We ran HSE06, as a correction to r²SCAN+rVV10 on a β-TeO2(001) slab in Pbca and found that its ionization potential from the HSE06 hybrid functional is 6.34 eV and its HSE06 electron affinity is 3.00 eV.
We ran r²SCAN+rVV10 on a F3 Pb1(0001) slab in P-31c (atoms: as cut) and found that its VBM depth below vacuum (semi-local functional) is 8.80 eV and its electron affinity χ from a semilocal functional is 5.32 eV.
We ran DFT (r2SCAN) on Ge2 O6 Ti1 in P42/mnm and found that its electronic contribution to the dielectric constant from r2SCAN is 4.98.
When an Au2 Mo3 Ta1(001) slab in P21/m is calculated with DFT (r2SCAN), the specific surface energy is 1.03 J/m^2.
We ran DFT (r2SCAN) on Fe1 Mn1 Si2 Te2 in C2/m and found that its bulk elastic modulus is 83 GPa.
We ran r²SCAN+rVV10 on a Na3 Se4 Ta1(001) slab in P-421c and found that its specific surface energy is 0.33 J/m^2.
When NaSc3Ga4Zr2N10 in R3m is calculated with DFT (r2SCAN), the net magnetic moment μ is 0.00 μB/atom.
We ran DFT (r2SCAN) on a Mg1 Pt3(111) slab in Pm-3m (remark: on (111), nearest to Mg and Pt) and found that its activation barrier Ea for dissociative adsorption of H2O(g) calculated with the r2SCAN functional is 0.08 eV, its kinetic barrier to dissociation of surface-bound H2O with the r2SCAN meta-GGA is 0.80 eV, its ETS for H2O dissociation in r2SCAN is 0.08 eV and its r2SCAN final-state (FS) energy of H2O split into neighbouring adsorbates is -0.56 eV.
We ran r²SCAN+rVV10 on Cs in Im-3m and found that its net magnetic moment μ is 0.00 μB/atom.
We ran DFT (r2SCAN) on CrAl2C2 in C2 and found that its net magnetic moment μ is 0.00 μB/atom.
When Be4 Po1 Te3 in Pmn21 is calculated with hybrid DFT (HSE06), the calculated energy band gap is 2.65 eV.
When In1 K1 O2 in P63/mmc is calculated with hybrid DFT (HSE06), the calculated direct band gap is 3.81 eV and the calculated electronic band gap Eg with SOC included is 3.72 eV.
When Ba2GaHfO5F in I4mm is calculated with DFT (r2SCAN), the net magnetic moment μ is 0.00 μB/atom.
We ran r²SCAN+rVV10 on K5 O1 Tl3 in Immm and found that its ΔHf is -0.53 eV/atom.
We ran DFT (r2SCAN) on a perovskite CaHfO3(121) slab and found that its specific surface energy is 1.48 J/m^2.
We ran r²SCAN+rVV10 on BaCu2O4 in P4/mnc and found that its calculated energy band gap is 1.17 eV.
Measurements on Co17 Y2 (R-3m) find a saturation moment per atom of 1.42 μB (Th2Zn17 type). When Co17 Y2 in R-3m is calculated with DFT (r2SCAN), the net magnetic moment μ is 1.52 μB/atom.
We ran r²SCAN+rVV10 on In32GeBi30Te in Cm and found that its volume is 30.4 Å^3/atom.
When Fe1 Ir2 Mg2 in I4/mmm is calculated with DFT (r2SCAN), the volume is 15.4 Å^3/atom.
We ran DFT (r2SCAN) on Zr15O29(TeO3) in P1 and found that its net magnetic moment μ is 0.00 μB/atom.
We ran DFT (r2SCAN) on a Rh2 Te1 Zn1(10-14) slab in R-3m and found that its work function is 4.47 eV.
When Cl5 Cu2 Li2 Na1 Si4 Sr8 in P2/m is calculated with r²SCAN+rVV10, the ΔHf is -1.25 eV/atom.
When N5 Zr6 in C2/m is calculated with DFT (r2SCAN), the net magnetic moment μ is 0.00 μB/atom.
When Cs3 S3 Ti1 in C2/m is calculated with hybrid DFT (HSE06), the calculated direct band gap is 1.32 eV and the calculated electronic band gap Eg with SOC included is 1.25 eV.
When Hg1 Mg1 P4 Sn2 in I-4 is calculated with DD-r²SCANH with spin-orbit coupling, the calculated energy band gap is 1.40 eV.
We ran HSE06 with spin-orbit coupling where it matters, over all directions on O16 Po4 Se1 Te3 in P1 (carriers: electrons) and found that its CBM effective mass is 0.67 mₑ.
We ran DFT (r2SCAN) on Gd8 O13 Pb1 in R-3m and found that its bulk elastic modulus is 139 GPa.
We ran DFT (r2SCAN) on Al2 Ba1 Cd3 F2 O10 Si2 in C2 and found that its ΔHf is -2.75 eV/atom.
When the (100) surface of Yb4ZrN4 in P2/m is calculated with DFT (r2SCAN), the specific surface energy is 1.71 J/m^2.
We ran DFT (r2SCAN) on Ba2 F7 H1 Mo2 O5 in P1 and found that its bulk elastic modulus is 44 GPa.
When Ga2Te3 in Cc is calculated with DD-r²SCANH with spin-orbit coupling, the DD-r²SCANH Eg(min. direct) − Eg(fundamental) is 0.17 eV.
We ran DFT (r2SCAN) on Bi2Ni2Co6Sn11Te11 in P-1 (remark: the magnetic order is undecided) and found that its net magnetic moment μ is 0.00 μB/atom.